{"formula": "vacuum-separated HfO2 (111) slab containing 5 cation planes and constructed from the non-centrosymmetric orthorhombic structure (space group Pca2_1)", "case": "polar axis: c, surface substitution: O by NH, 4 per face, cell area: 45 Å²", "xc": "r²SCAN on r²SCAN+rVV10 geometries", "remark": "not checked against measurements; sensitive to the arrangement of H", "electron potential energy in vacuum outside the positive polar surface minus that outside the negative one [eV]": -1.62}